With r2SCAN, we obtain for rhombohedral Mo₃Ti₄ (R3̄) a total magnetic moment per atom of 0.00 μ_B/atom.
Calculations on TmB3O6 (Ibam) with r2SCAN (remark: 4f moments left out) yield a total magnetic moment per atom of 0.00 μ_B/atom.